DFT (PBEsol) predicts that CoPtPdNi (No. 47) has a N(E) within ~0.4 eV of EF of 1.412 states/eV per atom, a near-EF spin polarization of -63.11 % and a maximum local spin moment of 2.015 μ_B. r2SCAN+rVV10 predicts that Fe substituting for Al in Li3Al2 (R-3m) (under +1% of biaxial strain in the (0001) plane ({111} on the underlying cubic axes), 1 in 14) has a N(E) within ~0.4 eV of EF of 0.251 states/eV per atom, a near-EF spin polarization of -13.40 %, a total spin magnetic moment of the cell of 3.038 μ_B and a maximum local spin moment of 2.798 μ_B. r2SCAN meta-GGA predicts that 1T-NbS2 (No. 164) (with +1% equibiaxial strain applied parallel to (0001)) has a N(E) within ~0.4 eV of EF of 0.501 states/eV per atom. r2SCAN+D3(BJ) predicts that InBP2 (No. 156) has a N(E) within ~0.4 eV of EF of 0.092 states/eV per atom.